Computed values

an O vacancy with 2 La in place of 2 Hf beside it near the interface of amorphous HfO2 on amorphous SiO2, 2.7 Å into the amorphous HfO2 from interface 1 by HSE06 hybrid DFT (remark: one site in one model; a metastable level; the glass itself may hold the carrier; includes a wider rearrangement of the stack; this method missed its lab check) → ε(+1/0) − E_VBM, a-HfO2 0.90 eV
Ru [P63/mmc], cleavage through a sheet of Cu on Ru sites in the (0001) plane, 7.9 Cu per nm² or 1 per 2 primitive cells of the plane, neutral cell, cut between atomic planes 2.13 Å apart, with Cu on the relaxed surface after cleaving by r2SCAN meta-GGA (remark: r2SCAN probably overstates the clean faces' magnetism) → net Bader charge of copper 0.03 e, minimum Cu-Ru distance 2.638 Å, Cu height above the topmost host atom 0.11 Å